DFT results

Crystal  Case  Theory  Remark  DOS within ~0.2 eV of EF [states/eV per atom]
RuMnNbTi  slab cut parallel to the (110) plane, thickness ~9 Å, Co replacing the outermost Mn atoms  HSE06  doubtful  0.497